DFT results

Crystal; Symmetry; Method; Result
Tl2SrTe2; R-3m, rhombohedral; r2SCAN+rVV10; "6s orbital population per Tl atom (occupied states) 1.7; band center ε_6s − E_VBM of occupied Tl states -5.49 eV; 6p orbital population per Tl atom (occupied states) 1.3; 5s orbital population per Te atom (occupied states) 1.8; band center ε_5s − E_VBM of occupied Te states -10.77 eV; 5p orbital population per Te atom (occupied states) 4.8"
In8GaSn2; Immm; r²SCAN; "4p orbital population per Ga atom (occupied states) 1.7; occupied Ga 4p band center relative to the Fermi level -3.64 eV; 5s orbital population per Sn atom (occupied states) 1.5; occupied Sn 5s band center relative to the Fermi level -6.67 eV; 5p orbital population per Sn atom (occupied states) 2.4; occupied Sn 5p band center relative to the Fermi level -3.13 eV"
CsNaCeF6; P-31c, trigonal; r²SCAN; "5p orbital population per Cs atom (occupied states) 6.0; band center ε_5p − E_VBM of occupied Cs states -3.81 eV; 5d orbital population per Ce atom (occupied states) 1.2; band center ε_5d − E_VBM of occupied Ce states -1.62 eV; 4f orbital population per Ce atom (occupied states) 0.8; band center ε_4f − E_VBM of occupied Ce states -0.65 eV"
CsCd4As3; R-3m, rhombohedral; r2SCAN+rVV10; "5p orbital population per Cs atom (occupied states) 6.0; occupied Cs 5p band center relative to the Fermi level -9.41 eV; 4d orbital population per Cd atom (occupied states) 10; occupied Cd 4d band center relative to the Fermi level -8.96 eV; 4s orbital population per As atom (occupied states) 1.8; occupied As 4s band center relative to the Fermi level -10.71 eV"
Sr4MgGa3; Pmm2, orthorhombic; r²SCAN; "4s orbital population per Ga atom (occupied states) 1.5; occupied Ga 4s band center relative to the Fermi level -5.80 eV; 4p orbital population per Ga atom (occupied states) 3.0; occupied Ga 4p band center relative to the Fermi level -1.30 eV"
YPd8Au2; C2/m, monoclinic; r²SCAN; "4d orbital population per Y atom (occupied states) 1.9; occupied Y 4d band center relative to the Fermi level -2.80 eV; 4d orbital population per Pd atom (occupied states) 9.4; occupied Pd 4d band center relative to the Fermi level -2.26 eV; 5d orbital population per Au atom (occupied states) 9.7; occupied Au 5d band center relative to the Fermi level -3.94 eV"
C15H12O5; P-1, triclinic; r2SCAN+rVV10; "2p orbital population per C atom (occupied states) 2.6; band center ε_2p − E_VBM of occupied C states -5.24 eV; 1s orbital population per H atom (occupied states) 0.7; band center ε_1s − E_VBM of occupied H states -5.64 eV; 2p orbital population per O atom (occupied states) 4.4; band center ε_2p − E_VBM of occupied O states -4.37 eV"
Pd9Pt2Bi; P4/mmm, tetragonal; r²SCAN; "6p orbital population per Bi atom (occupied states) 2.9; occupied Bi 6p band center relative to the Fermi level -4.61 eV"
CeCuNTe; P4/nmm, tetragonal; r²SCAN; "5d orbital population per Ce atom (occupied states) 1.7; band center ε_5d − E_VBM of occupied Ce states -3.43 eV; 4f orbital population per Ce atom (occupied states) 1.0; band center ε_4f − E_VBM of occupied Ce states -1.93 eV; 3d orbital population per Cu atom (occupied states) 9.8; band center ε_3d − E_VBM of occupied Cu states -2.75 eV"
Tl3BiNp2S6; C2/m, monoclinic; r2SCAN+rVV10; "6d orbital population per Np atom (occupied states) 1.9; 5f orbital population per Np atom (occupied states) 4.2; band center ε_5f − E_VBM of occupied Np states -0.55 eV; 3p orbital population per S atom (occupied states) 4.6; band center ε_3p − E_VBM of occupied S states -3.31 eV"
Tl2YNpO6; Fm-3m, cubic; r²SCAN; "6d orbital population per Np atom (occupied states) 1.8; band center ε_6d − E_VBM of occupied Np states -4.35 eV; 5f orbital population per Np atom (occupied states) 3.5; band center ε_5f − E_VBM of occupied Np states -2.82 eV; 2p orbital population per O atom (occupied states) 4.6; band center ε_2p − E_VBM of occupied O states -2.71 eV"
K2AgVCl6; C2/m, monoclinic; r2SCAN+U+rVV10; "3p orbital population per Cl atom (occupied states) 5.6; band center ε_3p − E_VBM of occupied Cl states -2.63 eV"
C4H8Br2CdO4Pb2; P-1, triclinic; r2SCAN+rVV10; "1s orbital population per H atom (occupied states) 0.7; band center ε_1s − E_VBM of occupied H states -4.98 eV; 2p orbital population per C atom (occupied states) 2.7; band center ε_2p − E_VBM of occupied C states -5.20 eV; 2p orbital population per O atom (occupied states) 4.8; band center ε_2p − E_VBM of occupied O states -3.14 eV"
PbBrCl; R-3m; r2SCAN+rVV10; "6s orbital population per Pb atom (occupied states) 2.0; band center ε_6s − E_VBM of occupied Pb states -6.21 eV; 6p orbital population per Pb atom (occupied states) 1.3; 4p orbital population per Br atom (occupied states) 5.4; band center ε_4p − E_VBM of occupied Br states -1.53 eV; 3p orbital population per Cl atom (occupied states) 5.5"
double perovskite Ba2NdNbO6; -; r²SCAN; "5p orbital population per Ba atom (occupied states) 5.9; band center ε_5p − E_VBM of occupied Ba states -10.65 eV; 5d orbital population per Nd atom (occupied states) 1.4; band center ε_5d − E_VBM of occupied Nd states -2.17 eV; 4d orbital population per Nb atom (occupied states) 2.5; band center ε_4d − E_VBM of occupied Nb states -3.00 eV"
ScPd2Zn; I4/mmm, tetragonal; r²SCAN; "3d orbital population per Sc atom (occupied states) 1.9; occupied Sc 3d band center relative to the Fermi level -2.68 eV; 4d orbital population per Pd atom (occupied states) 9.4; occupied Pd 4d band center relative to the Fermi level -3.63 eV; 3d orbital population per Zn atom (occupied states) 10; occupied Zn 3d band center relative to the Fermi level -7.50 eV"
C15H13N3O4; P2_1, monoclinic; r2SCAN+rVV10; "2p orbital population per C atom (occupied states) 2.7; band center ε_2p − E_VBM of occupied C states -5.07 eV; 1s orbital population per H atom (occupied states) 0.7; band center ε_1s − E_VBM of occupied H states -6.00 eV; 2p orbital population per O atom (occupied states) 4.4; band center ε_2p − E_VBM of occupied O states -3.94 eV"
RbTl2NbO4; Pmn2_1, orthorhombic; r2SCAN+rVV10; "4d orbital population per Nb atom (occupied states) 2.7; band center ε_4d − E_VBM of occupied Nb states -3.55 eV; 2p orbital population per O atom (occupied states) 4.9; band center ε_2p − E_VBM of occupied O states -2.52 eV"
La3Ag2In4; C2/m; r²SCAN; "5d orbital population per La atom (occupied states) 2.1; occupied La 5d band center relative to the Fermi level -2.12 eV; 4f orbital population per La atom (occupied states) 0.1; occupied La 4f band center relative to the Fermi level -1.46 eV; 4d orbital population per Ag atom (occupied states) 9.7; occupied Ag 4d band center relative to the Fermi level -5.10 eV"
Cr2Pd9Ag; P4/mmm; r²SCAN; "3d orbital population per Cr atom (occupied states) 4.8; occupied Cr 3d band center relative to the Fermi level -1.82 eV; 4d orbital population per Pd atom (occupied states) 9.3; occupied Pd 4d band center relative to the Fermi level -2.63 eV; 4d orbital population per Ag atom (occupied states) 9.8; occupied Ag 4d band center relative to the Fermi level -4.27 eV"
Sc3Au2Ga3; Cmcm, orthorhombic; r²SCAN; "3d orbital population per Sc atom (occupied states) 1.8; occupied Sc 3d band center relative to the Fermi level -1.88 eV; 5d orbital population per Au atom (occupied states) 9.5; occupied Au 5d band center relative to the Fermi level -5.46 eV; 4s orbital population per Ga atom (occupied states) 1.2; occupied Ga 4s band center relative to the Fermi level -6.74 eV"
NbWB2; Pmc2_1, orthorhombic; r²SCAN; "4d orbital population per Nb atom (occupied states) 4.2; occupied Nb 4d band center relative to the Fermi level -3.84 eV; 5d orbital population per W atom (occupied states) 4.8; occupied W 5d band center relative to the Fermi level -3.87 eV; 2p orbital population per B atom (occupied states) 2.5; occupied B 2p band center relative to the Fermi level -5.34 eV"
La2CdCl8; C2/m, monoclinic; r2SCAN+rVV10; "5d orbital population per La atom (occupied states) 1.6; 4f orbital population per La atom (occupied states) 0.2; band center ε_4f − E_VBM of occupied La states -1.30 eV; 4d orbital population per Cd atom (occupied states) 10; band center ε_4d − E_VBM of occupied Cd states -6.57 eV; 3p orbital population per Cl atom (occupied states) 5.5"
Cm2O2S; P-3m1; r²SCAN; "3p orbital population per S atom (occupied states) 4.7; band center ε_3p − E_VBM of occupied S states -1.74 eV"
Al2Te4O11; P21/c; r²SCAN; "2p orbital population per O atom (occupied states) 5.1; band center ε_2p − E_VBM of occupied O states -2.82 eV"
Rb2LiNp3O12; R-3m, rhombohedral; r²SCAN; "2p orbital population per O atom (occupied states) 4.4; band center ε_2p − E_VBM of occupied O states -2.39 eV"
InGa2CrS6; C2/c, monoclinic; r²SCAN; "5s orbital population per In atom (occupied states) 0.9; band center ε_5s − E_VBM of occupied In states -6.42 eV; 5p orbital population per In atom (occupied states) 1.5; 4s orbital population per Ga atom (occupied states) 0.9; band center ε_4s − E_VBM of occupied Ga states -7.96 eV; 4p orbital population per Ga atom (occupied states) 1.7"
Sr3Zn4Sn2; C2/m; r²SCAN; "3d orbital population per Zn atom (occupied states) 10; occupied Zn 3d band center relative to the Fermi level -7.43 eV; 5s orbital population per Sn atom (occupied states) 1.7; occupied Sn 5s band center relative to the Fermi level -7.29 eV; 5p orbital population per Sn atom (occupied states) 4.2; occupied Sn 5p band center relative to the Fermi level -1.86 eV"
Y3MgPd2; P4/mmm; r²SCAN; "4d orbital population per Y atom (occupied states) 2.1; occupied Y 4d band center relative to the Fermi level -1.98 eV; 4d orbital population per Pd atom (occupied states) 9.3; occupied Pd 4d band center relative to the Fermi level -3.44 eV"
MnNi3Cu4; C2/m, monoclinic; r²SCAN; "3d orbital population per Mn atom (occupied states) 5.6; occupied Mn 3d band center relative to the Fermi level -3.07 eV; 3d orbital population per Ni atom (occupied states) 8.9; occupied Ni 3d band center relative to the Fermi level -1.58 eV; 3d orbital population per Cu atom (occupied states) 9.8; occupied Cu 3d band center relative to the Fermi level -2.93 eV"
Mo2Ni; I4/mmm, tetragonal; r²SCAN; "4d orbital population per Mo atom (occupied states) 5.2; occupied Mo 4d band center relative to the Fermi level -3.01 eV; 3d orbital population per Ni atom (occupied states) 8.8; occupied Ni 3d band center relative to the Fermi level -2.39 eV"
SrCa5Zn6; Cmmm; r²SCAN; "3d orbital population per Zn atom (occupied states) 10; occupied Zn 3d band center relative to the Fermi level -7.17 eV"